First-principles data

When La2CI2 (P-3m1) is calculated with DFT (PBE), the V/N is 34.9 A^3/atom.